{"formula": "h-BN", "sg": "P63/mmc", "case": "C on N's site next to interstitial H, at the measured lattice, charge 0, atom: B with 2 N at 1.44 Å and 1 C at 1.52 Å, 1.5 Å from the defect", "xc": "r2SCAN ΔSCF", "remark": "such values missed their lab check, which had only other elements", "B 1s binding energy shift with respect to the pristine bulk [eV]": -0.76, "initial-state term of ΔEB(B 1s) (defective minus perfect crystal) [eV]": -0.66, "ΔEB(B 1s) due to final-state effects (vs. the pristine host) [eV]": -0.10}
{"formula": "c-BAs", "case": "substitutional silicon on the arsenic site neighboring a vacant boron site, charge -2, atom: B with 1 Si at 2.02 Å and 3 As at 2.07 to 2.10 Å, 2.0 Å from the defect", "xc": "PBEsol ΔSCF on r2SCAN geometries", "remark": "such values missed their lab check, which had only other elements; one k-point can split like atoms by about 0.3 eV", "B 1s binding energy shift with respect to the pristine bulk [eV]": -1.16}
{"formula": "bare (010) face of beta-Ga2O3", "case": "B atom (in B2H5; bonded to 4 H and B) of reacted B2H6 (split into B2H5 (on O) and H (on Ga)), coverage 0.73 per nm²", "xc": "PBEsol ΔSCF on r2SCAN+rVV10 geometries", "remark": "not checked against measurements; the surface is metastable, as it has a lower form; other products may be lower", "B 1s core-level shift with respect to B bound to 4 H and another B in gaseous B2H6 [eV]": -1.42}
{"formula": "monoclinic HfO2(001) after fluorination, with 7.6 F atoms/nm² in bridge sites", "case": "B atom (bonded to 3 Cl, and to O of the surface) of intact adsorbed BCl3, coverage 0.95 per nm²", "xc": "r2SCAN ΔSCF on r2SCAN+rVV10 geometries", "remark": "not checked against measurements; one of several forms of this termination; the surface is metastable, as it has a lower form; partly dissociated, with a bond stretched by over 18%", "XPS chemical shift of B 1s vs. B bonded to 3 Cl in BCl3(g) [eV]": -1.78, "initial-state component of the B 1s binding energy shift with respect to B coordinated by 3 Cl atoms in gaseous BCl3 [eV]": -0.46, "core-hole screening part of the B 1s CLS relative to B coordinated to 3 Cl in an isolated BCl3 molecule [eV]": -1.32}
{"formula": "(0001) face of wurtzite-structure ZnO after hydroxylation, carrying 5.6 OH bridges per nm²", "case": "B atom (in B2H6; bonded to 4 H) of reacted B2H6 (rearranged), coverage 0.92 per nm²", "xc": "PBEsol ΔSCF on r2SCAN+rVV10 geometries", "remark": "not checked against measurements; the slab has an unscreened polarization field; other products may be lower", "B 1s core-level shift with respect to B bound to 4 H and another B in gaseous B2H6 [eV]": -4.86}
{"formula": "4H-SiC", "sg": "P63mc", "case": "B on C's site next to vanadium (V, which isn't a vacancy) on Si's site, 4H polytype, charge 0, on the C site with 4 Si at 1.89 Å and the Si site with 4 C at 1.88 to 1.89 Å, atom: B with 1 V at 1.94 Å and 3 Si at 1.95 Å, part of the defect", "xc": "HSE06 ΔSCF on r2SCAN geometries", "remark": "such values missed their lab check, which had only other elements", "B 1s binding energy minus that of boron substituting for silicon in charge state -1 [eV]": -2.90}